First-principles data

Q: What does DFT-LDA give for Pb2SBr2 (R-3m)?
A: The m_h* (harmonic average over directions) is 0.479 m_e, the Voigt–Reuss–Hill shear modulus is 15.27 GPa, the Young's modulus E in the Hill approximation is 39.52 GPa, the elastic modulus C11 is 59.31 GPa and the elastic modulus C12 is 20.16 GPa.